First-principles data

compound, system, functional, remark, net Bader charge of the reacting Ru atom at the TS [e], net Bader charge of the reacting Hf atom at the TS [e], net Bader charge of the reacting N atom at the TS [e]
clean ruthenium (0001) surface, "reaction Hf(NMe2)4 → Hf(NMe2)3* + NMe2* (Hf(NMe2)4 = tetrakis(dimethylamido)hafnium) at a full inhibitor layer of ethanol (bound by EtOH → C2H5O* + ½ H2; 5.7 per nm²), less one molecule per cell,, cell footprint 1.57 nm²", r2SCAN+rVV10, "an unconfirmed saddle; the inhibitors move aside, over an unknown barrier", 0.20, 2.49, -1.08